Computed values

crystal; symmetry; system; method; remark; result
Cd2Sn2S3Se; Cm; at 6 GPa; DFT-PBEsol; -; "a-axis length 12.62 Å; b-axis lattice constant 3.931 Å; lattice parameter c 6.799 Å; calculated density 6.387 g/cm^3; mean nearest-neighbour (NN) spacing 2.690 Å; shortest center-to-vertex distance in the Cd coordination polyhedron 2.618 Å"
HfZrO4; I41/a; +3% biaxial strain in the (001) plane, other dimensions held; DFT-PBE; doubtful; directionally averaged hole effective mass (harmonic mean) 1.462 m0